Simulation summary

According to r2SCAN meta-GGA, the Bi 4f core level of LaBi [Fm-3m] (reference: bismuth, in space group 166) has a binding energy from the Fermi level of 156.05 eV, a binding energy shift of -0.95 eV, an initial state part of the shift of -1.15 eV and a screening part of the shift of 0.20 eV.
According to r2SCAN meta-GGA, Zn2SeS [P-4m2, No. 115] has a rms displacement at 298 K (Zn, c) of 0.108 Å, a rms displacement at 298 K (Zn, perpendicular to c) of 0.108 Å, a rms displacement at 298 K (Se, c) of 0.093 Å, a rms displacement at 298 K (Se, perpendicular to c) of 0.094 Å, a rms displacement at 298 K (S, c) of 0.094 Å and a rms displacement at 298 K (S, perpendicular to c) of 0.093 Å.
According to r2SCAN meta-GGA, Er3O2F5 [Pnma, No. 62] (at 300 K) has a cubic forces at classical thermal displacements percent of harmonic of 15, a four phonon percent of heat carrying phonons scattering of 17 and a tunnelling percent of conductivity of 17.
According to r²SCAN+rVV10, PaOI2 [R3m] (at 300 K) has a cubic forces at classical thermal displacements percent of harmonic of 16, a four phonon percent of heat carrying phonons scattering of 10 and a tunnelling percent of conductivity of 0.00.